r²SCAN+rVV10 run on isolated silver adatom on the (111) surface of copper subjected to 1.5% tensile biaxial strain finished: distance to the nearest Cu atom (at its lowest site) = 2.54 Å, height above the clean surface's outermost atom (at its lowest site) = 2.03 Å, Bader charge (at its lowest site) = 0.01 e, magnitude of its Hirshfeld spin moment (at its lowest site) = 0.00 μB, energy in the hcp hollow less that in the fcc hollow = 0.009 eV